At the PBEsol on HSE06 geometries level, B on Si's site next to S on Si's site in diamond cubic Si in Fd-3m (charge 0, spin 1/2, about C3v symmetry, nucleus: Si with 4 Si at 2.35 to 2.38 Å, 3.79 Å from the atom with the most spin, mean of 6 alike) (remark: probably depends on the cell's size) shows a Voronoi atomic spin population ρ of 0.011 electrons.
According to r2SCAN on HSE06 geometries, B on Si's site in 3C-SiC in F-43m (3C polytype, charge 0, spin 1/2, about C3v symmetry, nucleus: Si with 4 C at 1.89 Å, 4.65 Å from the atom with the most spin, mean of 3 alike) has a Voronoi atomic spin population ρ of 0.005 electrons.
According to r2SCAN on HSE06 geometries, interstitial H adjacent to a native O interstitial (H_i–O_i) in orthorhombic hafnium dioxide in Pca21 (charge 0, spin 1/2, about C1 symmetry, nucleus: Hf with 8 O at 2.07 to 2.25 Å, 2.22 Å from the atom with the most spin) (remark: this charge is never the stable one; the electron may be partly the host's own) has a Voronoi atomic spin population ρ of -0.009 electrons.
At the HSE06 hybrid DFT level, a B-on-Si substitution adjacent to a Mg-on-Si substitution (B_Si–Mg_Si) in α-quartz silicon dioxide in P3221 (charge -2, spin 1/2, about C1 symmetry, nucleus: Si with 4 O at 1.59 to 1.63 Å, 3.09 Å from the atom with the most spin) shows a Voronoi atomic spin population ρ of -0.001 electrons.
According to r2SCAN on HSE06 geometries, a Ge-on-N substitution (Ge_N) in β-trisilicon tetranitride in P63/m (charge +2, spin 1/2, on the N site with 3 Si at a mean 1.73 Å, about C1 symmetry, nucleus: Si with 3 N at 1.70 to 1.71 Å and 1 Ge at 2.23 Å, 2.23 Å from the atom with the most spin) (remark: this charge is never the stable one) has a Voronoi atomic spin population ρ of 0.026 electrons.